First-principles data

rev-vdW-DF2 gives Cl in place of one Mo atom 4.6 Å below the Mo/Si-terminated tetragonal MoSi2(110) surface (Cl relaxes off the site) (remark: this method missed its lab check on pure metals) a formation energy of substitutional Cl on the Mo site relative to HCl(g) − 1/2 H$_{2}$(g) and Mo(s) of 6.56 eV.

RPBE on rescaled rev-vdW-DF2 geometries predicts that one Sb dopant at a first-layer Ir lattice site of the Ir(100) slab (remark: the same calculation in rev-vdW-DF2 missed its lab check on pure metals; the real surface reconstructs, unlike this one) has a ΔE$_{sub}$ (Sb from SbH$_{3}$(g) − 3/2 H$_{2}$(g), Ir to Ir(s)) of -2.49 eV and a segregation energy relative to the equivalent site 3.8 Å below the surface (negative if this site is favored) of -2.80 eV.

rev-vdW-DF2 predicts that one P atom filling a monovacancy 4.4 Å beneath the Mo(110) surface (remark: this method missed its lab check on pure metals) has a ΔE$_{sub}$ (P from PH$_{3}$(g) − 3/2 H$_{2}$(g), Mo to Mo(s)) of -0.28 eV.

r2SCAN+rVV10 on rescaled rev-vdW-DF2 geometries predicts that Ag substituting for one Si atom at a depth of 3.1 Å in Si-terminated C54 TiSi$_{2}$(111) (indexed with a < b < c) (remark: the same calculation in rev-vdW-DF2 missed its lab check on pure metals; the clean surface is partly reconstructed) has an Ag_Si defect formation energy with chemical potentials from solid Ag and solid Si of 1.80 eV and a segregation energy relative to the equivalent site 4.4 Å below the surface (negative if this site is favored) of -0.24 eV.